Simulation summary

## Ba4LaSn3O12 (Im-3m)
r²SCAN results
ratio of absorption cross-section to particle volume for a small sphere suspended in water at wavelengths of 400 to 700 nm: 0.57 μm²/μm³
ratio of absorption cross-section to particle volume for a small sphere suspended in water at wavelengths of 700 to 1350 nm: 2.3 μm²/μm³

## In8Se (I4/mmm)
r²SCAN results
ratio of absorption cross-section to particle volume for a small sphere suspended in water at wavelengths of 400 to 700 nm: 8.4 μm²/μm³
ratio of absorption cross-section to particle volume for a small sphere suspended in water at wavelengths of 700 to 1350 nm: 1.9 μm²/μm³

## Mn2FeSnN (P4/mmm)
r²SCAN results
ratio of absorption cross-section to particle volume for a small sphere suspended in water at wavelengths of 400 to 700 nm: 16 μm²/μm³
ratio of absorption cross-section to particle volume for a small sphere suspended in water at wavelengths of 700 to 1350 nm: 5.3 μm²/μm³

## Tb3Zn11 (Immm)
r²SCAN results
ratio of absorption cross-section to particle volume for a small sphere suspended in water at wavelengths of 400 to 700 nm: 15 μm²/μm³
ratio of absorption cross-section to particle volume for a small sphere suspended in water at wavelengths of 700 to 1350 nm: 4.6 μm²/μm³

## Mg2AgGaAl (P2_1/m)
r²SCAN results
ratio of absorption cross-section to particle volume for a small sphere suspended in water at wavelengths of 400 to 700 nm: 7.6 μm²/μm³
ratio of absorption cross-section to particle volume for a small sphere suspended in water at wavelengths of 700 to 1350 nm: 3.8 μm²/μm³

## La3Ir2Zn3 (Cmcm)
r²SCAN results
ratio of absorption cross-section to particle volume for a small sphere suspended in water at wavelengths of 400 to 700 nm: 15 μm²/μm³
ratio of absorption cross-section to particle volume for a small sphere suspended in water at wavelengths of 700 to 1350 nm: 6.0 μm²/μm³

## Mg2PdAl3 (R-3m)
r²SCAN results
ratio of absorption cross-section to particle volume for a small sphere suspended in water at wavelengths of 400 to 700 nm: 11 μm²/μm³
ratio of absorption cross-section to particle volume for a small sphere suspended in water at wavelengths of 700 to 1350 nm: 3.1 μm²/μm³

## Ag3Bi3InSe8 (R-3m)
r²SCAN+rVV10 results
ratio of absorption cross-section to particle volume for a small sphere suspended in water at wavelengths of 400 to 700 nm: 7.5 μm²/μm³
ratio of absorption cross-section to particle volume for a small sphere suspended in water at wavelengths of 700 to 1350 nm: 1.9 μm²/μm³